Computed values

Formula; Symmetry; System; Functional; Remark; Substitution energy [eV]
Ti3Zn2O8; C2/m, No. 12; point defect Sb_Zn, 1 in 4; HSE06; -; 2.50
Ir3YB2; P6/mmm, No. 191; point defect N_B, 1 in 12; PET-MAD-S 1.6 (machine-learned potential); -; 2.04
CuBa2Si2O7; P-421m, No. 113; point defect Sb_Si, 1 in 8; r2SCAN; -; 6.20
stannite copper cadmium germanium selenide; I-42m, No. 121; point defect As_Se, 1 in 16; r2SCAN; -; 1.03
PbB4O7; Pmn21; In substituting for Pb, 1 in 4; LDA; doubtful: it includes the strain energy of another functional's geometry; 1.39
MoSi7C8; I-4m2; Ge substituting for Si (site 1 of 2), 1 in 14; LDA; doubtful: it includes the strain energy of another functional's geometry; 1.24
chalcopyrite copper aluminum sulfide; -; point defect Fe_Cu, 1 in 8; MACE-MPA-0 (machine-learned potential); -; 1.03
Ti3InN; R-3m; Bi substituting for Ti, 1 in 21; SOGGA11; doubtful: it includes the strain energy of another functional's geometry; 3.43
SnIr; P-3m1, No. 164; point defect Ge_Ir, 1 in 18; r2SCAN; doubtful; 0.80
BaLaRu2Ge2; P4mm; Ni substituting for Ru, 1 in 8; SOGGA; doubtful: it includes the strain energy of another functional's geometry; 0.03
Sc4CS3; I4/mmm; Se substituting for S (site 2 of 2), 1 in 12; r2SCAN; -; 0.94
RhBiF6; R-3, No. 148; point defect Hf_Bi, 1 in 4; HSE06; doubtful: it includes the strain energy of another functional's geometry; -5.73
In5Sr; F-43m, No. 216; point defect Cd_In (6-fold site), 1 in 20; MACE-MPA-0 (machine-learned potential); -; 0.03
Ag4RhSc5; P4/mmm, No. 123; point defect Ta_Sc (next to 8 Ag), 1 in 20; r2SCAN; -; 2.23
chalcopyrite silver indium diselenide; -; point defect Si_Ag, 1 in 10; PBEsol; doubtful; 2.04
Zr3VN4; R-3m; Ti substituting for V, 1 in 4; r2SCAN; doubtful: the cells may be in different spin or electronic states, so their differences needn't come from the stated change; -2.88
PbTl4Te3; I4/mcm, No. 140; point defect Br_Te (8-fold site), 1 in 12; HSE06; doubtful: it includes the strain energy of another functional's geometry; -0.13
Sn4ZrS7Se3; P3m1, No. 156; point defect I_Se (site 1 of 3), 1 in 9; rVV10; doubtful; -0.16
TaTi3C; C2/m, No. 12; point defect Si_C, 1 in 6; r2SCAN; -; 2.88
CdSnGePAs; P1; S substituting for As, 1 in 7; HSE06; -; -0.15
L10 VIr; P4/mmm; Au substituting for V, 1 in 16; PBEsol; -; 1.45
Y4Ge7; P21, No. 4; point defect In_Ge (site 2 of 7), 1 in 28; r2SCAN+D3(BJ)+SOC; doubtful: it includes the strain energy of another functional's geometry; 0.62
Au3NbZr4; P4/mmm, No. 123; point defect In_Au (8-fold site), 1 in 12; PET-MAD-S 1.6 (machine-learned potential); -; 0.38
Ti4BN2; Cmcm, No. 63; point defect C_N, 1 in 12; HSE06; -; 1.89
AgRh2Ba4; I-42d, No. 122; point defect In_Ag, 1 in 4; rMS-RPBEl; doubtful: it includes the strain energy of another functional's geometry; 0.27
Pt4S3Se4Te; P1, No. 1; point defect As_S (site 2 of 3), 1 in 6; PET-OMat-S+D3(BJ) (machine-learned potential); -; 0.23
Cr3Si-type PtMo3; -; point defect Sn_Pt, 1 in 8; LDA; doubtful: it includes the strain energy of another functional's geometry; 0.76
CdSb2; P-3m1, No. 164; point defect Pb_Sb, 1 in 18; PBEsol; -; 0.03
Rb2PdI2Br4; I4/mmm; Te substituting for Br, 1 in 16; HSE06; doubtful: it includes the strain energy of another functional's geometry; 1.68
Sn5Ge5Si2; P3m1, No. 156; point defect P_Ge (site 1 of 5), 1 in 15; PBEsol; doubtful; 0.17
MoSc3O6; R-3, No. 148; point defect La_Sc, 1 in 12; HSE06; -; 1.17
Y4AgIn; P4/mmm; Cu substituting for Ag, 1 in 4; r2SCAN+SOC; -; 0.28